crystal, case, method, remark, switching barrier [meV per 10-atom cell]
CuAlP2S6 monolayer isostructural with monolayer CuInP2S6, homogeneous switching at fixed cell, PBEsol, not checked against measurements, 135.27
CuInP2Se6 monolayer isostructural with monolayer CuInP2S6, "biaxial strain ε = +4%, uniform polarization switching, fixed cell", HSE06 on r2SCAN+rVV10 geometries, not checked against measurements; not at this method's own saddle, 137.79